Computed values

formula; space group; method; average volume per atom [A^3/atom]
ZrNiCu2; P21/c; DFT (r2SCAN); 13.8